## HfNiCu (space group Cmcm)
r2SCAN meta-GGA results
V/N: 14.4 A^3/atom